Calculated properties

amorphous-phase Ga2O3, Ga atom (bonded to 5 O; 2.24 Å from the defect) at an O vacancy (charge +2; the missing O was bonded to 3 Ga; nearest metals Ga at 1.6 Å, Ga at 2.1 Å, Ga at 2.2 Å, Ga at 3.1 Å and Ga at 3.3 Å) by r²SCAN (remark: such values missed their lab check; a learned potential made the glass; includes a lasting rearrangement of the glass) → ⁷¹Ga QCC (C_Q) 13.8 MHz, electric-field-gradient (EFG) asymmetry η 0.75
amorphous gallium zinc oxide with an atomic Ga:Zn ratio of 5:1, Ga atom (neighbours O at 1.81, 1.83, 1.90 and 1.98 Å; nearest metal Ga at 3.16 Å; 3.32 Å from the defect) at an O vacancy (charge +2; the missing O was bonded to 3 Ga; nearest metals Ga at 1.8 Å, Ga at 2.4 Å, Ga at 2.6 Å, Ga at 2.9 Å and Ga at 3.3 Å) by LAK on r2SCAN geometries (remark: such values missed their lab check; a learned potential made the glass; includes a lasting rearrangement of the glass) → ⁷¹Ga QCC (C_Q) 19.1 MHz, electric-field-gradient (EFG) asymmetry η 0.82
amorphous indium gallium oxide with an atomic In:Ga ratio of 1:5, Ga atom (bonded to 4 O at 1.80 to 1.86 Å), defect-free, melt-quenched sample 3 by HSE06 on r2SCAN geometries (remark: such values missed their lab check; a learned potential made the glass) → ⁷¹Ga QCC (C_Q) 10.4 MHz
a-InGaZnO (In:Ga:Zn = 1:4:1), Ga atom (bonded to 4 O at 1.83 to 1.94 Å), defect-free, melt-quenched sample 8 by HSE06 on r2SCAN geometries (remark: such values missed their lab check; a learned potential made the glass) → ⁷¹Ga QCC (C_Q) 13.4 MHz
amorphous Ga-Zn oxide (Ga:Zn = 2:1), Ga atom (bonded to 4 O at 1.86 to 1.98 Å), defect-free, quenched sample 4 by r²SCAN (remark: such values missed their lab check; a learned potential made the glass; the sign means little, as η is near 1) → ⁷¹Ga QCC (C_Q) -19.3 MHz, electric-field-gradient (EFG) asymmetry η 0.90